Simulation summary

BEEF-vdW gives Ga2SeS (P3m1) a lowest zone-center optical phonon frequency (negative if imaginary) of 12.01 1/cm.